First-principles data

Bi3SbSeTe5, neutral Va_Te (site 5 of 5) in a sheet, 20-atom cell by PBEsol (remark: doubtful) → electron affinity 4.53 eV